Computed values

| formula | system | functional | remark | result |
|---|---|---|---|---|
| fluorinated monoclinic HfO2(-111), with 18.3 F per nm² | I atom (in HfI3; bonded to Hf; one of 3 alike) of reacted HfI4 (split into HfI3 (on F) and I (on Hf)), coverage 0.76 per nm² | HSE06 ΔSCF on r²SCAN+rVV10 geometries | its lab check passed, but had no case like this; the surface is metastable, as it has a lower form; other products may be lower | I 3d5/2 binding energy (referenced to the vacuum level of the adsorbate-free surface, calibrated to one measured line) 625.14 eV |
| the aqueous cleavage of the Si-O bond of Si(OH)2F-OSi(OH)3 (a cluster model of SiO2) by water (helped by HF) | 3 further explicit waters, etchant at 1 mol/L, associative path | ωB97M-V/SMD//B3LYP-D4 | this method missed its lab check; in ωB97M-V/SMD it lies below a neighboring minimum, so is no barrier from that side | Gibbs free energy change at 25 °C from the separated reactants to transition state 1 (Si-O bond-forming step) 42.6 kJ/mol |
| interstitial N at the (112)[1-10] symmetric tilt grain boundary in C11b MoSi2 | 2.44 solute atoms per nm² | LAK + Landauer transport | the same calculation in r2SCAN missed its lab check on pure metals' clean boundaries; may not be converged; sensitive to the cell, as the crystal has few channels | change in specific resistance relative to the clean grain boundary 13.7 fΩ m²; Sharvin-corrected specific resistance 30.1 fΩ m²; mean electron reflection probability 77.8 %; Landauer–Büttiker conductance per unit area 0.02587 ×10¹⁵ S/m² |
| gas-phase reaction RuCp(allyl)(CO) + NH3 → RuCp(NH2)(CO) + propene | - | PBE0-D3(BJ) | - | imaginary frequency of the transition state (absolute value) 1046 cm-1; interatomic distance between nitrogen and hydrogen in the transition state, for the bond that breaks 1.418 Å; interatomic distance between ruthenium and carbon in the transition state, for the bond that breaks 3.407 Å; forming C-H bond length in the transition state 1.286 Å; forming Ru-N bond length in the transition state 2.079 Å |